Formula  Symmetry  System  Functional  Result
defect chalcopyrite zinc aluminum selenide  -  (100)-oriented surface  r2SCAN+rVV10  ionisation energy 6.12 eV
B24O48Sc7Ta  P1, #1  -  r²SCAN  enthalpy of formation -2.81 eV atom⁻¹
NbReTa2  Fm-3m, #225  -  r²SCAN  bulk modulus B_0 243 GPa
CaNbO4  P21/c, #14  -  HSEsol  computed smallest direct gap 4.29 eV; computed band gap including spin-orbit coupling 4.23 eV; density 4.57 g/cm3; energy relative to the most stable decomposition products 86 meV atom⁻¹
SrPtIn  Pnma  -  r²SCAN  density 8.98 g/cm3; energy relative to the most stable decomposition products -17 meV atom⁻¹; E_coh 4.17 eV atom⁻¹; density of states at the Fermi level 0.48 per eV per atom
BiAsSe  Pnma  -  r2SCAN+rVV10  modulus of rigidity 25 GPa; E-modulus 61 GPa
Hf5N4  C2/m, #12  nonmagnetic calculation  r²SCAN  enthalpy of formation -1.70 eV atom⁻¹
bismuth oxyselenide  I4/mmm, #139  -  HSEsol  computed smallest direct gap 2.26 eV; density 9.84 g/cm3
CDy5Ge3  P63/mcm, #193  (10-12)-oriented surface  r²SCAN  E_surf 1.07 J/m²
Cs2Pd3S4  Fmmm, #69  -  r2SCAN+rVV10  elongation of the equilibrium crystal habit 1.08; equilibrium morphology flatness 4.65; fraction of the Wulff shape covered by the predominant {hkl} family 69 %; surface energy weighted by Wulff facet area fractions 0.40 J/m²; energy of formation for a particle 5 nanometres in size -0.776 eV atom⁻¹; sphericity Ψ of the equilibrium particle shape 0.64
zinc-blende magnesium telluride  -  (110)-oriented surface  the study of adsorption in HSE06+D4 (starting from r2SCAN's structures)  HSE06-D4 E_ad of O 1.03 eV; HSE06-D4 E_ad of S 0.22 eV; E_ads(O) − E_ads(S) (HSE06+D4) 0.813 eV
Pb4S4SnTe  R3m, #160  -  HSE06+D3  cell volume per atom 26.3 A^3/atom